Relaxed structures from a DFT study of these cases:
- the reaction Zn* + PEt3(g) → Zn(PEt3)* at a top Zn atom (originally bonded to 4 Cl) on δ-ZnCl2(100)
- the reaction Zn(PEt3)* + 2 Cl* → Zn vacancy + ZnCl2(PEt3)(g) at a top Zn atom (originally bonded to 4 Cl) on δ-ZnCl2(100)
- the reaction Zn* + 2 Cl* → Zn vacancy + ZnCl2(g) at a top Zn atom (originally bonded to 4 Cl) on δ-ZnCl2(100)
- the reaction Zn* + 2 Cl* + PEt3(g) → Zn vacancy + ZnCl2(PEt3)(g) at a top Zn atom (originally bonded to 4 Cl) on δ-ZnCl2(100)
- the vacancy left by removing a top Zn atom (originally bonded to 4 Cl) and 2 Cl on δ-ZnCl2(100)
- the etch reaction ZnCl2(s) + PEt3(g) → ZnCl2(PEt3)(g) of bulk ZnCl2 (Pna21)
- a top Zn atom (originally bonded to 4 Cl) carrying 1 PEt3 on δ-ZnCl2(100)

They can include metastable forms and reference structures, such as a clean host or a free molecule. Learned potentials proposed many of the starting structures, and made any amorphous part.

A slab (C6Cl48H15PZn24), relaxed in r2SCAN+rVV10 with the first 25 atoms held:
94
Lattice="14.2558 0 0 6.3256 12.7756 0 0 0 30" pbc="T T F"
Cl 6.195 4.799 6
Cl 2.006 2.344 6.452
Cl 12.91 4.214 7.251
Cl 17.442 6.959 7.283
Cl 15.6 10.086 7.442
Zn 5.166 5.854 7.519
Cl 10.482 6.869 7.508
Cl 8.412 10.094 7.647
Cl 7.174 0.684 7.755
Zn 14.795 3.113 7.762
Cl 14.066 0.387 8.644
Zn 17.054 8.763 8.643
Zn 15.07 12.024 8.582
Zn 12.102 5.801 8.713
Zn 9.831 8.683 8.748
Cl 10.554 0.621 8.873
Cl 4.771 3.65 9.021
Cl 8.427 3.988 9.052
Cl 6.236 7.026 9.148
Cl 18.858 10.069 9.106
Zn 7.963 11.846 9.054
Zn 6.776 2.445 9.185
Cl 13.71 7.322 9.242
Cl 11.514 10.148 9.256
Cl 3.399 0.429 9.473
Zn 18.57 12.204 9.76
Cl 15.343 3.517 9.912
Zn 3.104 2.536 10.234
Zn 7.909 5.892 10.185
Zn 13.247 9.256 10.395
Cl 11.506 4.493 10.484
Cl 16.611 7.68 10.623
Cl 14.698 11.047 10.589
Cl 9.362 7.569 10.692
Cl 7.637 10.689 10.993
Cl 6.271 1.271 11.067
Cl 18.706 12.597 12.002
Cl 7.093 5.152 12.187
Cl 9.386 2.247 12.339
Cl 14.538 5.637 12.344
Cl 5.488 8.451 12.272
Cl 3.527 3.058 12.421
Zn 12.391 4.969 12.511
Zn 17.519 8.197 12.622
Cl 13.354 8.957 12.644
Zn 8.655 11.364 12.923
Zn 7.308 1.588 13.043
Cl 10.863 11.726 12.955
Cl 1.103 0.427 13.48
Cl 16.475 10.013 13.486
Cl 10.959 6.393 13.556
Cl 12.639 3.113 13.8
Zn 18.093 11.522 13.925
Cl 13.907 12.369 14.05
Zn 2.614 1.966 14.202
Cl 17.472 6.557 14.206
Cl 8.523 9.466 14.2
Zn 10.547 2.397 14.262
Zn 6.432 8.647 14.302
Zn 7.586 4.836 14.392
Zn 15.421 5.585 14.426
Zn 12.406 7.914 14.413
Cl 6.289 2.943 14.569
Zn 11.84 11.87 15.161
Cl 10.932 0.408 15.315
Cl 5.278 10.386 15.306
Cl 15.803 3.601 15.446
Cl 9.429 3.993 15.5
Cl 6.747 6.674 15.475
Cl 3.842 0.856 15.731
Cl 13.994 6.846 15.697
Cl 11.512 9.483 15.722
H 14.561 10.158 15.979
H 8.183 0.835 16.551
H 15.613 11.317 16.785
C 14.949 10.467 16.95
H 6.826 1.75 17.155
H 15.544 9.643 17.344
P 12.768 12.196 17.341
C 7.492 0.915 17.394
H 9.879 11.358 17.739
C 13.817 10.812 17.912
H 13.153 9.954 18.04
H 4.765 0.628 18.524
H 8.803 2.101 18.62
C 8.25 1.164 18.693
C 10.446 11.341 18.671
C 11.532 12.415 18.672
H 10.863 10.34 18.789
H 8.974 0.373 18.892
H 14.201 11.076 18.902
H 9.748 11.512 19.491
H 7.581 1.24 19.551
H 12.064 12.431 19.628

A slab (C6Cl48H15PZn24), relaxed in r2SCAN+rVV10 with the first 25 atoms held:
94
Lattice="14.2558 0 0 6.3256 12.7756 0 0 0 30" pbc="T T F"
Cl 6.195 4.799 6
Cl 2.006 2.344 6.452
Cl 12.91 4.214 7.251
Cl 17.442 6.959 7.283
Cl 15.6 10.086 7.442
Zn 5.166 5.854 7.519
Cl 10.482 6.869 7.508
Cl 8.412 10.094 7.647
Cl 7.174 0.684 7.755
Zn 14.795 3.113 7.762
Cl 14.066 0.387 8.644
Zn 17.054 8.763 8.643
Zn 15.07 12.024 8.582
Zn 12.102 5.801 8.713
Zn 9.831 8.683 8.748
Cl 10.554 0.621 8.873
Cl 4.771 3.65 9.021
Cl 8.427 3.988 9.052
Cl 6.236 7.026 9.148
Cl 18.858 10.069 9.106
Zn 7.963 11.846 9.054
Zn 6.776 2.445 9.185
Cl 13.71 7.322 9.242
Cl 11.514 10.148 9.256
Cl 3.399 0.429 9.473
Zn 18.571 12.204 9.758
Cl 15.346 3.517 9.912
Zn 3.105 2.535 10.237
Zn 7.91 5.892 10.184
Zn 13.242 9.253 10.403
Cl 11.508 4.495 10.485
Cl 16.608 7.678 10.62
Cl 14.69 11.05 10.589
Cl 9.361 7.569 10.691
Cl 7.641 10.691 10.993
Cl 6.276 1.266 11.065
Cl 18.73 12.618 11.994
Cl 7.097 5.15 12.187
Cl 9.396 2.248 12.333
Cl 14.541 5.64 12.343
Cl 5.486 8.438 12.262
Cl 3.533 3.043 12.427
Zn 12.391 4.98 12.51
Zn 17.516 8.206 12.617
Cl 13.359 8.958 12.656
Zn 8.673 11.354 12.921
Zn 7.315 1.599 13.034
Cl 10.878 11.729 12.968
Cl 16.489 10.046 13.446
Cl 1.118 0.412 13.496
Cl 10.952 6.403 13.547
Cl 12.644 3.126 13.801
Zn 18.116 11.536 13.913
Cl 13.916 12.41 14.096
Zn 2.629 1.951 14.213
Cl 17.451 6.589 14.224
Cl 8.529 9.434 14.165
Zn 10.555 2.401 14.257
Zn 6.433 8.637 14.29
Zn 7.587 4.838 14.393
Zn 15.413 5.586 14.427
Zn 12.389 7.925 14.422
Cl 6.294 2.942 14.566
Zn 11.852 11.892 15.188
Cl 10.957 0.416 15.309
Cl 5.287 10.383 15.292
Cl 15.82 3.601 15.443
Cl 9.433 3.997 15.494
Cl 6.737 6.671 15.476
Cl 13.968 6.83 15.7
Cl 11.473 9.483 15.73
Cl 3.842 0.829 15.757
H 14.543 10.108 15.793
H 15.606 11.279 16.564
C 14.986 10.4 16.745
H 8.051 0.946 16.761
H 15.636 9.586 17.069
H 5.866 2.208 17.27
P 12.791 12.057 17.385
C 7.47 0.79 17.675
C 13.914 10.669 17.795
H 13.282 9.788 17.929
C 6.65 2.035 18.006
H 7.298 2.912 18.014
H 4.565 0.123 18.541
H 8.187 0.57 18.472
H 10.885 11.152 18.476
C 11.517 12.018 18.697
H 14.369 10.901 18.763
H 6.181 1.955 18.988
C 12.047 11.958 20.127
H 6.401 0.009 20.342
H 12.58 11.027 20.319
H 11.22 12.016 20.837

A slab (C6Cl48H15PZn24), relaxed in r2SCAN+rVV10 with the first 25 atoms held:
94
Lattice="14.2558 0 0 6.3256 12.7756 0 0 0 30" pbc="T T F"
Cl 6.195 4.799 6
Cl 2.006 2.344 6.452
Cl 12.91 4.214 7.251
Cl 17.442 6.959 7.283
Cl 15.6 10.086 7.442
Zn 5.166 5.854 7.519
Cl 10.482 6.869 7.508
Cl 8.412 10.094 7.647
Cl 7.174 0.684 7.755
Zn 14.795 3.113 7.762
Cl 14.066 0.387 8.644
Zn 17.054 8.763 8.643
Zn 15.07 12.024 8.582
Zn 12.102 5.801 8.713
Zn 9.831 8.683 8.748
Cl 10.554 0.621 8.873
Cl 4.771 3.65 9.021
Cl 8.427 3.988 9.052
Cl 6.236 7.026 9.148
Cl 18.858 10.069 9.106
Zn 7.963 11.846 9.054
Zn 6.776 2.445 9.185
Cl 13.71 7.322 9.242
Cl 11.514 10.148 9.256
Cl 3.399 0.429 9.473
Zn 18.573 12.206 9.761
Cl 15.34 3.506 9.915
Zn 3.106 2.538 10.229
Zn 7.907 5.891 10.187
Zn 13.236 9.249 10.412
Cl 11.519 4.471 10.471
Cl 16.616 7.662 10.613
Cl 14.671 11.056 10.587
Cl 9.36 7.57 10.689
Cl 7.634 10.682 10.986
Cl 6.282 1.277 11.08
Cl 18.759 12.646 11.988
Cl 7.111 5.147 12.195
Cl 14.555 5.628 12.339
Cl 5.489 8.426 12.263
Cl 9.387 2.245 12.359
Cl 3.562 3.097 12.402
Zn 12.407 4.957 12.492
Zn 17.515 8.219 12.604
Cl 13.384 8.939 12.665
Zn 8.685 11.351 12.898
Cl 10.898 11.651 12.949
Zn 7.296 1.621 13.065
Cl 1.159 0.439 13.443
Cl 16.497 10.093 13.364
Cl 10.951 6.383 13.5
Cl 12.653 3.124 13.81
Zn 18.112 11.57 13.899
Cl 13.88 12.433 14.142
Zn 2.668 1.975 14.166
Cl 8.495 9.473 14.196
Zn 10.554 2.429 14.276
Cl 17.426 6.647 14.254
Zn 6.408 8.654 14.299
Zn 7.602 4.867 14.408
Zn 15.416 5.583 14.429
Zn 12.382 7.889 14.405
Cl 6.308 2.978 14.608
Zn 11.824 11.834 15.202
Cl 10.955 0.434 15.311
Cl 5.244 10.388 15.295
Cl 15.861 3.598 15.43
Cl 9.453 4.033 15.509
Cl 6.733 6.692 15.485
H 14.633 10.092 15.633
Cl 3.911 0.84 15.676
Cl 13.939 6.785 15.701
Cl 11.426 9.411 15.722
H 15.659 11.258 16.46
C 15.077 10.346 16.595
H 8.041 0.802 16.847
H 15.764 9.541 16.862
H 5.866 2.048 17.368
P 12.807 11.865 17.407
C 7.454 0.606 17.749
H 13.417 9.589 17.743
C 14.01 10.503 17.668
H 9.742 11.817 17.962
C 6.62 1.828 18.123
H 7.266 2.702 18.212
H 8.163 0.362 18.547
H 4.024 0.534 18.659
H 14.46 10.683 18.651
C 10.315 12.23 18.792
C 11.705 11.608 18.857
H 11.618 10.523 18.952
H 6.116 1.687 19.08
H 9.773 12.017 19.714
H 12.258 11.958 19.737
